First-principles data

reactant complex of the gas-phase reaction HfCp2Cl2 + Si(OSiH3)3 → HfCp2Cl + SiCl(OSiH3)3, doublet; second reactant: a molecular model of an E′ centre, which is a threefold Si with an unpaired electron; surface modeled: silica by ωB97X-D3(BJ) → Hf-Cl distance (bond that the reaction breaks) 2.48 Å, Hf-Cl Mayer bond order (bond that the reaction breaks) 0.83, Si-Cl distance (bond that the reaction forms) 2.95 Å, Si-Cl Mayer bond order (bond that the reaction forms) 0.12